First-principles data

Task: estimate the PBEsol result for KPb2 in Imma.
Answer: formation energy -0.13 eV per atom